GGA-PBEsol run on Al at the Σ13 (431)[-111] symmetric tilt grain boundary in bcc Mo, one solute per 1.01 nm² of boundary area (remark: the same calculation in r2SCAN missed its lab check) finished: segregation energy from a substitutional site in bulk Mo (negative if bound) (most stable site) = -0.10 eV